Calculated properties

In experiments on unstrained TiSi2 (face-centred orthorhombic, Fddd), the band gap is 0 eV (a metal, no gap).
Task: estimate the r²SCAN result for C54 TiSi2 (space group Fddd) (-3% biaxial strain in the (010) plane).
Answer: calculated energy gap 0.00 eV

Q: What does MACE-MPA-0 (machine-learned potential) give for silver copper nickel antimonide (Ag₄CuNiSb₂) (space group Pmm2, no. 25)?
A: The incompressibility is 85 GPa.

Q: What does DFT-LDA give for L12 VIr₃?
A: The electronic DOS in a window of about ±0.2 eV centered on the Fermi energy is 0.568 states/eV per atom and the average Fermi velocity is 4.721 10⁵ m/s.

Q: What does r²SCAN+rVV10 give for the Sc-Ta-Fe compound ScTa₂Fe (space group P4/mmm, no. 123)?
A: The magnetic moment per atom is 0.33 Bohr magnetons per atom.

Task: estimate the PET-OMat-S (machine-learned potential) result for yttrium gallium nitride (Y₂GaN₃) (space group I4/mmm, no. 139).
Answer: incompressibility 143 GPa

Q: What does GGA-PBEsol give for tin lanthanum niobium oxide (Sn₂LaNbO₆) (space group P4/mmm, no. 123) (remark: doubtful: it includes the strain energy of another functional's geometry)?
A: The formation enthalpy is -1.78 eV atom⁻¹.

Task: estimate the rev-vdW-DF2 result for CrTaTe4 (space group P2/m) (spins alternating (100) planes).
Answer: mean atomic volume 26.7 Å³ per atom

In the lab, WTe2 (1T', 6-layer polytype) shows a band gap of 0.06 eV (quantum spin Hall monolayer on bilayer graphene/6H-SiC, ARPES).
Q: What does PBE0@PBE give for 2H-WTe2 (space group P63/mmc) (-0.75% biaxial strain in the (0001) plane)?
A: The calculated energy gap is 1.76 eV.

Q: What does MS2 give for a nanosheet of magnesium iodide (MgI₂)?
A: The minimum optical phonon frequency ω_min at the Γ point (imaginary modes negative) is 62.72 cm-1.

Task: estimate the PW91 result for a nanosheet of SbGaSe₂Te (ε_biax = -0.5% in plane) (remark: doubtful).
Answer: valence band maximum below the vacuum level 4.53 eV

Q: What does r²SCAN give for the Sn-Mg compound SnMg (space group Fm3̄m, no. 225)?
A: The electronic DOS in a window of about ±0.2 eV centered on the Fermi energy is 0.585 states/eV per atom and the average Fermi velocity is 10.19 10⁵ m/s.

Q: What does GW (G0W0@PBE) give for B₆N₅As (space group R32, no. 155) (at 4.5 GPa)?
A: The calculated energy gap is 2.35 eV.